Calculated properties

* CaZn2AsBi (space group P3m1): LDA average volume per atom 22.7 Å³ per atom